Simulation summary

W((CH3)3CN)(N(CH3)2)2 adsorbed on Si-terminated tetragonal WSi2(112) by RPBE//rev-vdW-DF2 (remark: the same calculation in rev-vdW-DF2 missed its lab check) => formation energy (against W(s), CH4(g), NH3(g) and H2(g)) 7.80 eV
P2 adsorbate on TaSi2(10-12), Si-terminated by rev-vdW-DF2 (remark: this method missed its lab check; the surface itself rearranges) => formation energy (against PH3(g) and H2(g)) -2.71 eV
CH3C(CH)NH adsorbed on Si-terminated CoSi2(111) by r2SCAN+rVV10//rev-vdW-DF2 (remark: the same calculation in rev-vdW-DF2 missed its lab check) => formation energy (against CH4(g), NH3(g) and H2(g)) 2.27 eV
Al(CH3CH(CH2)CH3)F adspecies on (110)-oriented, aluminum-terminated Al3Ta by optB88-vdW//rev-vdW-DF2 (remark: the same calculation in rev-vdW-DF2 missed its lab check) => formation energy (against Al(s), CH4(g), HF(g) and H2(g)) -0.17 eV
interstitial hydrogen near the interface of a HfO2/SiO2 stack on Si0.75Ge0.25(001) strained to the Si lattice, 1.0 Å into the Si0.75Ge0.25 from interface 1, the upper (001) face of Si0.75Ge0.25 against SiO2, bonded to 2 Si at charge +1, bonded to 1 Si at charge -1, Fermi level at the VBM of Si0.75Ge0.25, against H2 molecules by HSE06 (remark: one site in one model; not checked against measurements) => formation energy (charge +1) 0.76 eV
CH3CH2CHC on Rh(111) by optB88-vdW//rev-vdW-DF2 (remark: the same calculation in rev-vdW-DF2 missed its lab check) => formation energy (against CH4(g) and H2(g)) 2.52 eV
CH3CH2CH2C on Ru(0001) by r2SCAN+rVV10//rev-vdW-DF2 (remark: the same calculation in rev-vdW-DF2 missed its lab check) => formation energy (against CH4(g) and H2(g)) 2.10 eV
self-trapped holes (a peroxide at charge +2) in amorphous In-Zn oxide (In:Zn = 1:2), mean over sites at the top of the valence band, Fermi level at the conduction band minimum, against the perfect film by HSE06 (remark: a learned potential made the glass; not checked against measurements, and a related check on crystals missed) => formation energy (charge +2) 2.76 eV